{"compound": "Tl2CuCdF6", "space_group": "I4/mmm", "method": "hybrid DFT (HSE06)", "calculated band gap [eV]": 4.26}
{"compound": "HgBeO2", "space_group": "I-42d, No. 122", "method": "r2SCAN with spin–orbit coupling", "valence spin splitting [meV]": 15, "conduction spin splitting [meV]": 0.00, "conduction spin splitting coefficient α [eV Å]": 0.06}
{"compound": "K3LaTe2O9", "space_group": "P63/mmc", "method": "DFT (r2SCAN)", "elastic constant (C11) [GPa]": 130, "elastic constant (C12) [GPa]": 52.9, "elastic constant (C13) [GPa]": 73.7, "elastic constant (C33) [GPa]": 163, "elastic constant (C44) [GPa]": 19.5}
{"compound": "MgPd7Cu4", "space_group": "P-1, No. 2", "method": "DFT (r2SCAN)", "states at the Fermi level per eV per atom of its element (Pd 4d)": 0.43, "states at the Fermi level per eV per atom of its element (Cu 3d)": 0.12}
{"compound": "Ba2IrAuZn6", "space_group": "Fm-3m, No. 225", "system": "197Au Mössbauer spectroscopy", "method": "DFT (r2SCAN)", "quadrupole splitting (Au) [mm/s]": 0.00}
{"compound": "CsAlGeSe3", "space_group": "Cmcm, No. 63", "method": "r2SCAN+rVV10", "energy of formation [eV/atom]": -0.92}
{"compound": "Sc4Pt3Au", "space_group": "R-3m, No. 166", "method": "DFT (r2SCAN)", "elastic constant (C11) [GPa]": 204, "elastic constant (C12) [GPa]": 111, "elastic constant (C13) [GPa]": 110, "elastic constant (C33) [GPa]": 199, "elastic constant (C44) [GPa]": 43.5, "elastic constant (C14) [GPa]": -3.4}
{"compound": "TiNiRhPd", "space_group": "Pmmm, No. 47", "method": "DFT (r2SCAN)", "quadrupole coupling size (Pd) [MHz]": 81.7, "highest NQR line (Pd) [MHz]": 21.6}